Simulation summary

Compound  Space group  System  Method  Work function [eV]
W$_{2}$Ga$_{5}$  P4/mbm  (201) slab, outermost layer WGa, subsurface Ga  r²SCAN  4.41